* Rb₂PoBr₆ (No. 225), Sb_Po defect, 1/4 substitution: LDA total spin magnetic moment of the cell 0.942 μB, largest atomic spin magnetic moment 0.149 μB
* KPdH (No. 63), V_K× defect, 36 atoms/cell: r2SCAN+D3(BJ)-ATM (remark: doubtful) total spin magnetic moment of the cell 0.237 μB, largest atomic spin magnetic moment 0.088 μB
* K₃InP₂ (No. 15), Te_P defect, 1/8 substitution: HSE06 (remark: doubtful) total spin magnetic moment of the cell 0.500 μB, largest atomic spin magnetic moment 0.052 μB
* Au₂AgAlTe₄ (No. 121), Mn_Au defect, 1/8 substitution: HISS total spin magnetic moment of the cell 3.671 μB, largest atomic spin magnetic moment 4.603 μB
* ScIn₂CrS₆ (No. 146), Sc_In× defect (site 1 of 2), 40 atoms/cell: MS-PBEl total spin magnetic moment of the cell 11.99 μB, largest atomic spin magnetic moment 2.928 μB
* Ba₃Ru₂NiO₉ (No. 164), V_Ba× defect (site 2 of 2), 30 atoms/cell: r²SCAN (remark: not the ground state) total spin magnetic moment of the cell 14 μB, largest atomic spin magnetic moment 1.756 μB
* Cu2Ti3O8 (C2/m), neutral Ti vacancy (site 1 of 2), 26-atom cell: PBEsol (remark: not the ground state; doubtful: the moment doesn't fit the electron count, so bands are partly filled on this k-mesh) total spin magnetic moment of the cell 0.735 μB, largest atomic spin magnetic moment 0.107 μB
* Sr3Sn2O7 (Cmcm), Mn substituting for Sn, 1 in 8: r2SCAN+rVV10 total spin magnetic moment of the cell 3 μB, largest atomic spin magnetic moment 2.649 μB
* BaMgB2O5 (C2), Rb substituting for Ba, 1 in 6: r2SCAN+D4 total spin magnetic moment of the cell 1 μB, largest atomic spin magnetic moment 0.075 μB
* fergusonite gadolinium orthoniobate, Ru_Nb defect, 1/4 substitution: LDA+U (remark: doubtful: a missing or small moment may come from starting with too little spin, or none) total spin magnetic moment of the cell 29 μB
* InCrO₃ (No. 148), In_Cr× defect, 40 atoms/cell: SCAN+rVV10 total spin magnetic moment of the cell 21 μB, largest atomic spin magnetic moment 2.841 μB
* Ge₂SnF₈, V_F× defect (site 1 of 3) in a sheet, 33 atoms/cell: LDA total spin magnetic moment of the cell 1 μB, largest atomic spin magnetic moment 0.666 μB
* zinc-blende ZnS (F-43m), Co substituting for Zn, 12.5% Co: PBEsol total spin magnetic moment of the cell 3 μB, largest atomic spin magnetic moment 2.136 μB
* In₆GaP₃As₄ (No. 160), Ge_In defect (site 3 of 6), doped with 5.56% germanium: r²SCAN (remark: doubtful) total spin magnetic moment of the cell 0.385 μB, largest atomic spin magnetic moment 0.056 μB
* delafossite YCuO₂ (No. 166), Bi_Cu defect, 1/13 substitution: r2SCAN+rVV10 total spin magnetic moment of the cell 2 μB, largest atomic spin magnetic moment 0.257 μB
* CaTa₄O₁₁ (No. 182), P_O defect (site 3 of 3), 1/22 substitution: r²SCAN total spin magnetic moment of the cell 1 μB, largest atomic spin magnetic moment 0.533 μB
* wurtzite GaP (P63mc), Te substituting for Ga, 1 in 18: r²SCAN (remark: doubtful: the moment doesn't fit the electron count, so bands are partly filled on this k-mesh) total spin magnetic moment of the cell 0.745 μB, largest atomic spin magnetic moment 0.142 μB
* ordered Ga₀.₅Al₀.₅Cl₂ (No. 14), S_Cl defect (site 2 of 4), 1/16 substitution: LDA total spin magnetic moment of the cell 1 μB, largest atomic spin magnetic moment 0.317 μB
* NaAcFeH₆ (No. 156), V_H× defect (site 2 of 2), 27 atoms/cell: PBEsol total spin magnetic moment of the cell 1 μB, largest atomic spin magnetic moment 0.420 μB
* MnZnCr4S8 (F-43m), neutral S vacancy (next to 3 Cr and 1 Zn), 28-atom cell: rMS-RPBEl total spin magnetic moment of the cell 14 μB, largest atomic spin magnetic moment 4.232 μB
* FeZrBr₆ (No. 12), S_Br defect (site 2 of 2), 1/24 substitution: r2SCAN+rVV10 total spin magnetic moment of the cell 0.999 μB
* ordered Cd₀.₄Zn₀.₆S₀.₆Se₀.₄ (No. 8), V_Cd× defect (next to 1 S and 3 Se), 30 atoms/cell: PBEsol (remark: doubtful) total spin magnetic moment of the cell 0.180 μB, largest atomic spin magnetic moment 0.024 μB
* Mo₂RhCo₅ (No. 38), Ta_Mo defect (site 1 of 2), 1/8 substitution: r²SCAN total spin magnetic moment of the cell 14.85 μB, largest atomic spin magnetic moment 1.072 μB
* BaCdS₂ (No. 62), V_Cd× defect, 32 atoms/cell: BLYP (remark: doubtful: the moment doesn't fit the electron count, so bands are partly filled on this k-mesh) total spin magnetic moment of the cell 0.949 μB, largest atomic spin magnetic moment 0.102 μB